Computed values

Crystal	Symmetry	Case	Method	Remark	Result
TiO2-terminated tetragonal SrTiO3(001), initially bare, with 7.4 O per nm² each replaced by 2 F	-	1.21 nm² supercell	r²SCAN+rVV10	a rebuilt layer, which a real surface needn't reach; the slab may be too thin	E_HOMO of the slab's top half (vs. vacuum level) -7.01 eV; lowest unoccupied eigenvalue of the upper half of the slab, aligned to the vacuum level -4.11 eV
β-Si3N4(0001) with 6.0 Si-H per nm² alongside 6.0 NH per nm²	-	recoil ejection of SiH from the surface, T = 0 K, supercell area 1.50 nm², outward normal recoil of the whole SiH species, with its Si atom 1.16 Å deeper than the topmost atom and 3 Si–N bonds to the surface	HSE06 on r²SCAN geometries	not checked against measurements	energy required to fully detach neutral SiH without re-optimisation of either fragment 13.46 eV
4H-silicon carbide	No. 186	(Al_Si–V_C) defect complex, hk configuration, C(h) and Si(k) sites, total magnetic moment 1 μ_B for q = 0 and 0 μ_B for q = -1	r²SCAN	the spin is unsure; such values missed their lab check	0 K emission peak width (FWHM) for capture of a VBM hole by the -1 charge state 0.41 eV
NO adsorbed on Al-terminated D023-ZrAl3(110)	-	-	detailed balance with unit sticking on RPBE//rev-vdW-DF2	the same calculation in rev-vdW-DF2 missed its lab check on binding energies; some starts fell apart, so it may be short-lived	log10 of the rate constant for desorption in s⁻¹ at 200 °C -6.0; log10 of the rate constant for desorption in s⁻¹ at 300 °C -2.0; log10 of the rate constant for desorption in s⁻¹ at 400 °C 0.9
low quartz (silica)	-	(B_Si–Li_i) defect complex, charge -1, spin 1/2, about C1 symmetry, nucleus: Si with 4 O at 1.66 to 1.75 Å and 1 Li at 2.60 Å, with the most spin	PBEsol on HSE06 geometries	this charge is never the stable one	∫(ρ↑ − ρ↓) dV over the atom's Voronoi cell 0.368 electrons
diffusion of the Ni vacancy along the coincidence interface of Si-terminated NiSi2(111) with Ta-terminated WC-type TaN(0001)	-	periodic interface cell with 7:12 surface cells, 10.9° between the lattices, TaN strain -1% × -1%	RPBE	the same calculation in r2SCAN missed its lab check; an idealized interface	ΔE_seg (reference: same defect in bulk NiSi2, negative = segregation favored) -0.46 eV
clean (110) facet of RuAl	-	ordered monolayer of the phosphonic acid C8H19O3P (R-PO(OH)2 → RPO3H* + ½ H2, R = octyl), molecules packed at 3.19 per nm², 2 to a cell	BEEF-vdW on rev-vdW-DF2 geometries	not checked against measurements; r2SCAN+rVV10's magnetism here may be an artefact	SAM formation energy per molecule vs the unfunctionalized surface and gas-phase precursor (negative if exothermic) -2.06 eV; WF of the uncoated surface 4.91 eV
monoclinic hafnium oxide	-	(Nb_Hf–V_Hf) defect complex, charge-state-specific ground-state geometry	HSE06	not checked against measurements	min eig(Pij), elastic dipole tensor, q = -3, EF − E_VBM = 0 (positive for expansion) -2.2 eV; middle of the three eigenvalues of the elastic dipole P, charge state q = -3, Fermi level pinned at the VBM, P > 0 for expansion 1.3 eV; elastic dipole tensor, max. principal value (q = -3, EF at VBM, > 0 for expansion) 14.4 eV